{"formula": "niobium subnitride", "sg": "P-3m1, no. 164", "xc": "DFT-r2SCAN", "net spin moment [μB/atom]": 0.0}
{"formula": "Sc1 Tc2", "sg": "Fd-3m, no. 227", "xc": "DFT-r2SCAN", "net spin moment [μB/atom]": 0.0}